Computed values

- InGaZnO4 (amorphous, surface OH: 6.9 nm⁻²), band of the O-H stretch of hydrogen-bonded OH bonded to two Zn (the higher in wavenumber of 2 such; one mode per cell) at the reacting site after the step O-MoO2Cl* + H2O → O-MoO2(OH)* + HCl (earlier: MoO2Cl2 binds at O-H and loses Cl as HCl), 1.2 nm² cell: rev-vdW-DF2 (remark: one small patch, and a learned potential made the glass; the product may have lower forms) mean length of the bonds involved in the stretch 0.976 Å